First-principles data

We ran transition-state theory on r²SCAN+rVV10 on MoCl5 adsorbed on a full inhibitor layer of phenol (bound by phenol → C6H5O* + ½ H2; 5.6 per nm²), less one molecule per cell, on bare TiN(100) (1.78 nm² cell, gas at 10 Pa) (remark: not checked against measurements; each molecule is taken to wait as the bound ion; its electronic state is in doubt; the adsorbed precursor has a lower state, perhaps behind a barrier; the adsorbed precursor is ionized, so this holds only at about one per cell; with estimated vibrations) and found that its log10 θ_mol,eq (fractional, non-reactive) at 400 °C is -0.5.

We ran optB88-vdW//r²SCAN+rVV10 on bis(cyclopentadienyl)nickel adsorbed on methylated amorphous SiO2 (a model of SiOCH), with 2.8 Si-CH3 and 1.4 OH per nm² (1.45 nm² cell) (remark: not checked against measurements; one patch of a glass that a learned potential made; the slab may have a lower form) and found that its molecular ΔE_ads (negative for binding) is -0.79 eV.

When tetrakis(dimethylamido)hafnium adsorbed on a full inhibitor layer of (dimethylamino)dimethyl(octyl)silane (bound by SiMe2(nOct)(NMe2) → SiC12H28N* + ½ H2; 1.9 per nm²), less one molecule per cell, on bare Ru(0001) slab (simulation cell cross-section 1.57 nm²) is calculated with r²SCAN+rVV10 (remark: not checked against measurements; a better pose may have been missed; the reference layer relaxed to a lower form), the molecular ΔE_ads (negative for binding) is -1.23 eV.

We ran transition-state theory on HSE06-D3(BJ)//r²SCAN+rVV10 on the reaction C8H18O3P* + H2O → OctPO3H2 + OH* at a full inhibitor layer of octylphosphonic acid (bound by OctPO3H2 + OH* → PC8H17O3* + H* + H2O; 5.0 per nm²) on amorphous HfO2 with 6.7 OH per nm² (1.19 nm² cell, gas at 10 Pa) (remark: r2SCAN+rVV10 missed its lab check on layers' densities and losses; a higher saddle may lie on the way; an unconfirmed saddle; one patch of a glass that a learned potential made; other bonds change too; the top comes before the co-reactant splits; with estimated vibrations) and found that its Arrhenius activation energy referenced to the adsorbed state at 250 °C is 0.76 eV, its log10 of the first-order rate constant for reaction of the adsorbed species, in s⁻¹, at 250 °C is 7.7 and its log10 of the reaction probability per surface collision at 250 °C is -11.9.

When the reaction MoOF4 → MoOF4* (between the inhibitors) at a full inhibitor layer of butanethiol (bound by BuSH → C4H9S* + ½ H2; 6.1 per nm²), less one molecule per cell, on bare W(110) slab (simulation cell cross-section 1.48 nm²) is calculated with optB88-vdW//r²SCAN+rVV10 (remark: not checked against measurements; the reference layer relaxed to a lower form), the ΔE, separated reactants → adsorbed products is -2.57 eV.